Calculated properties

uncovered (110) face of tungsten, surface W atom (bonded to 10 W, and to Si of the adsorbate; 0.1 Å above the adsorbate-free surface's top heavy atom) beside the adsorbed product of the step SiH2Cl2 → SiH2Cl* + Cl*, areal coverage of 0.88 per square nanometer / r2SCAN on r2SCAN+rVV10 geometries (remark: the product may have lower forms) / Bader effective charge of tungsten in the ground state 0.08 e / final-state partial charge on W from Bader analysis, including the charge of the core hole -0.53 e
2H-tungsten(IV) selenide, Se vacancy neighboring Cl replacing Se, 2H polytype, at the measured lattice, charge +1, atom: W with 1 Cl at 2.43 Å and 4 Se at 2.52 to 2.53 Å, 2.4 Å from the defect / r2SCAN / ground-state partial charge on tungsten from Bader analysis 0.94 e / W Bader charge variation ΔQ with respect to the perfect lattice -0.14 e
copper dialuminide (I4/mcm, no. 140), vacancy-mediated W diffusion, occupying the Al lattice site, associated with a missing Al atom / r2SCAN / tungsten Bader net charge in the minimum-energy state -0.74 e / W magnetic moment in the lowest-energy configuration 0.0 μ_B / ΔV_rel (ground state) -13.7 Å^3 / shortest W-Al distance in the lowest-energy state 2.78 angstrom / shortest W-Cu distance in the lowest-energy state 3.02 angstrom
lone W adatom on a suspended h-BN sheet, one layer thick, with a tetravacancy of one N and its three neighbours, its 6 edge atoms each saturated with one H, at its adsorption site / r2SCAN+rVV10 / Bader effective charge of W, positive for electron loss 0.08 e / W magnetic moment (Hirshfeld) 5.51 μ_B / net magnetic moment (spin) 6 μ_B / minimum W–B separation 2.90 angstrom